Calculated properties

C (Fd-3m), interstitial Ti / DFT (r2SCAN) / nearest-neighbour Ti–C distance, charge state +2 1.73 Å / nearest-neighbour Ti–C distance, charge state +1 1.78 Å / nearest-neighbour Ti–C distance, charge state 0 1.80 Å / nearest-neighbour Ti–C distance, charge state -1 1.81 Å / nearest-neighbour Ti–C distance, charge state -2 1.80 Å
3C-SiC (F-43m), interstitial Ti atom (Ti_{i}) / DFT (r2SCAN) / nearest-neighbour Ti–C distance, charge state +3 1.94 Å